First-principles data

When cubic Si4Sn3Ge (P-43m) is calculated with PET-OMat-S (machine-learned potential), the formation energy is 0.14 eV/atom.
When monoclinic Ge3Si2 (Cm) is calculated with LDA, the formation energy is 0.01 eV/atom.
We ran PBE on Ti4NiPt3Si4 (P-43m) and found that its formation energy is -0.89 eV/atom.
We ran PBEsol on La3In4I (I4/mcm) and found that its formation energy is -0.81 eV/atom.